| Compound | Space group | Functional | (ρλ)_max (worst transport axis) [×10⁻¹⁶ Ω m²] |
|---|---|---|---|
| La2Pd3Ge2 | C2/m, monoclinic | r²SCAN | 43.8 |